DFT results

cadmium-doped γ-InSe, R3m, with Cd substituting for 6.25% of the In atoms (1.1×10²¹ /cm³) (bulk layered host, neutral dopants in periodic supercell geometry at the site neighboring 3 Se and 1 In (bottom half of the layer in z), lattice held at undoped r2SCAN+rVV10 values, site sym. 3m, w/o SOC) was studied in TASK on r2SCAN+rVV10 geometries (remark: not checked against measurements; another form is close in energy, and other methods may prefer it), where its total spin moment per impurity equals 0.39 μB, its Cd magnetic moment equals 0.02 μB and its magnetic moment on the atoms neighboring Cd equals 0.11 μB. Within HISS, Si dangling bond back-bonded to two Si and one O near the HfO₂/Si(001) interface (0.6 Å into the Si from interface 2, the lower (001) face of Si against HfO2, total charge 0, reaction: Si-H + H2O → Si-OH + H2) (remark: one path at one site in one model; not checked against measurements) is found to have a relative energy of the initial configuration (zero: neutral passivated defect alone + gaseous H₂O) of -0.14 eV and a final-state energy relative to the isolated neutral passivated site and gas-phase H₂O of -0.92 eV. the reaction AlI3* → AlI2* + I* on Al/Ni-terminated NiAl(110) precovered with 3.0 (EtCp) per nm² (1.64 nm² cell) was studied in r2SCAN+rVV10//rev-vdW-DF2 (remark: the same calculation in rev-vdW-DF2 missed its lab check on clean surfaces' barriers; an adsorbed state may be short-lived; it may split as it lands; the saddle has no imaginary mode on a rigid slab), where its reaction barrier measured from the adsorbed reactant equals 1.11 eV. Within ωB97M(2) with measured sublimation enthalpies, the reaction PtF6(g) + 3 HCHO(g) → Pt(s) + 3 CO(g) + 6 HF(g) (remark: the same calculation in ωB97M-V missed its lab check) is found to have a change in enthalpy on reaction, ΔH, at 298 K of -10.78 eV. Within ωB97X-D3(BJ) (ωB97X-V for some structures), the exchange reaction WH(O)F₃(g) + AlH₃(g) → WH₂(O)F₂(g) + AlH₂F(g) is found to have a ΔS‡ (298 K, 1 bar, singlet path, vs. separated reactants) of -148.3 J/(mol K) and a ZPVE term in the enthalpy barrier for the singlet channel with respect to infinitely separated reactants of 11.4 kJ/mol. Si substituting for Al at the metastable form of the coincidence interface of Al-terminated θ-CuAl2(001) with Ta-terminated WC-type TaN(0001) (one solute atom per 1.08 nm², matched at 3:15 surface cells, rotated by 15°, TaN strained by 0.1% and -3.7%) was studied in DFT (PBEsol) (remark: not checked against measurements; an idealized interface, with no sites tried inside the TaN; the clean interface may be only metastable), where its lowest segregation energy, referenced to a substitutional site in bulk CuAl₂ (negative values favour segregation) equals -0.39 eV. Within r2SCAN+rVV10, the etch step CF3I(g) → CF3 (on 1 O and 2 Sr) + I (on 2 Sr), with the surface's Ti-O, Sr-O and Sr-O parted (CF3I breaking its C-I bond) on clean tetragonal SrTiO₃(001) with SrO as the outermost layer (cell area 1.21 nm²) (remark: not checked against measurements) is found to have an energy barrier from the adsorbed state of 1.70 eV, an ETS relative to the separated reactants of 0.75 eV and a reverse barrier of 4.43 eV. Within r2SCAN+rVV10//rev-vdW-DF2, the surface step SiHOC(CH₃)(CHC(CH₃)(O))* → acac* + SiH* on the Sc/Si-terminated ScSi(010) surface (axes c < a < b) (acac: acetylacetonate) (remark: the same calculation in rev-vdW-DF2 missed its lab check) is found to have a reaction barrier measured from the adsorbed reactant of 0.42 eV. Within HSE06 ΔSCF, a Si atom (bonded to 1 H at 1.47 Å and 3 O at 1.63 to 1.65 Å; 1.6 Å from the defect's centre; 2.6 Å into the amorphous SiO2 from the interface) at an O dangling bond (backed by one Si) (charge 0; spin moment 1 μB; 4.2 Å into the amorphous SiO2 from the interface) in a stack of SiO₂-on-silicon system with (111) substrate orientation (remark: atoms' shifts narrowly missed their lab check; one small model of the interface; the mean of any spin-split line; atoms move off their sites; the defect has rebonded away from its first site; the frozen core made Si's shifts 12% too large in test molecules) is found to have a Si 2p BE shift vs. the same atom without the defect of 1.40 eV. The band of the symmetric Mo-O stretch of O bonded to Hf and Mo (mixed with the bend of OH bonded to two Hf; 2 modes per cell) at the reacting site after the step O-H* + MoO2Cl2 → O-MoO2Cl* + HCl on a-HfO₂ with 6.7 surface OH sites per nm² (simulation cell of 1.2 nm²) was studied in rev-vdW-DF2 (remark: not checked against measurements; one small patch, and a learned potential made the glass; the product may have lower forms), where its absolute IR intensity A per cell (E-field perpendicular to the surface) equals 110 km/mol. Y–O bond cleavage in Y(OH)₂(H₂O)-OY(OH)₂(H₂O) (a cluster model of Y₂O₃) by HCl in aqueous solution (reactants plus 3 explicit H2O, preformed etchant complex conc. 1 M, incoming group attaches to the metal first) was studied in r2SCAN-D4/SMD//B3LYP-D4 (remark: this method missed its lab check; the metal has fewer neighbors than in many solids, so may react far more easily than its film; the metal may hold too few waters; ωB97M-V's barriers on metals are below measured ones; forms with a further bridge, which can be much lower, were left out), where its activation free energy at 25 °C (largest rise from the reactants or any earlier minimum) equals 41.5 kJ/mol and its log10(k_Eyring/s⁻¹) per bond at 25 °C with 1 mol/L pre-associated etchant equals 5.5. a parallel bilayer of MgCl2 in AbC CaB stacking (sites lettered from the bottom, anions in capitals) was studied in optB86b-vdW (remark: not checked against measurements), where its total energy relative to the AbC AbC-stacked bilayer equals 49.52 meV per unit cell and its interlayer gap Δz between the interfacial atomic planes equals 3.600 Å.